## amorphous SiO2 surface at a coverage of 4.1 OH per nm², surface O atom (bonded to Si, and to Zn of the adsorbate; 0.5 Å below the adsorbate-free surface's top heavy atom; one of 2 alike) beside the adsorbed product of the step O-H* + O-ZnMe* → (O)2Zn* + CH4 (earlier: ZnMe2 binds at O-H and loses Me as CH4), areal coverage of 0.69 per square nanometer
HSE06 ΔSCF on r2SCAN+rVV10 geometries results
remark: its lab check passed, but had no case like this; one small patch, and a learned potential made the glass; the surface is metastable, as it has a lower form; the product may have lower forms
O 1s BE (vs. E_vac of the adsorbate-free surface, one-point calibration to experiment): 536.82 eV
O 1s binding energy shift relative to the substrate peak: -1.35 eV

## hydroxylated m-HfO2(-111) slab with 2.3 singly coordinated and 2.3 bridge-bonded OH groups per nm² of surface, surface O atom (bonded to Hf, and to Sn of the adsorbate; accepting an H bond from O; level with the adsorbate-free surface's top heavy atom) beside the adsorbed product of the step O-H* + Sn(NMe2)4 → O-Sn(NMe2)3* + HNMe2, areal coverage of 0.76 per square nanometer
PBEsol ΔSCF on r2SCAN+rVV10 geometries results
remark: its lab check passed, but had no case like this; the product may have lower forms
O 1s BE (vs. E_vac of the adsorbate-free surface, one-point calibration to experiment): 534.96 eV
O 1s binding energy shift relative to the substrate peak: -0.38 eV